Simulation summary

a mean-field microkinetic model on optB88-vdW//rev-vdW-DF2 (worse than guessing on published processes) gives thermal ALD of Ru on Ru(0001) from Ru(cymene)(tmm), then H2 (doses: 10 Pa for 2 s then 100 Pa for 10 s, with 5 s purges, cymene: p-cymene, tmm: trimethylenemethane) (remark: this model missed its lab check; the model has no sink for the precursor's carbon, so any that stays limits growth; no growth of Ru, with solid C favoured; that may be false, as this functional puts deposition too far uphill; not yet steady) a net Ru growth per cycle (100 °C) of 0.053 atoms/nm² and a net Ru growth per cycle (200 °C) of 0.0097 atoms/nm².
a mean-field microkinetic model on optB88-vdW//rev-vdW-DF2 (worse than guessing on published processes) gives the Ru₃(CO)₁₂–purge–SiH₃Cl–purge sequence for thermal atomic layer deposition of RuSi on RuSi(110) (CsCl prototype, Ru/Si surface termination) (doses: 10 Pa for 2 s then 100 Pa for 10 s, with 5 s purges) (remark: this model missed its lab check; growth from the precursor alone may be false; the model has no sink for the precursor's carbon, so any that stays limits growth; saturation is unsure, as dense layers rebuild the surface; unlimited, CVD-like growth from an endless supply of gas, off the film's composition, with solid C favoured) a net Ru growth per cycle (100 °C) of 1.1 atoms/nm², a net Si growth per cycle (100 °C) of 0.00 atoms/nm², a net Ru growth per cycle (200 °C) of 650 atoms/nm², a net Si growth per cycle (200 °C) of 0.00 atoms/nm², a net Ru growth per cycle (400 °C) of 140000 atoms/nm² and a net Si growth per cycle (400 °C) of 210000 atoms/nm².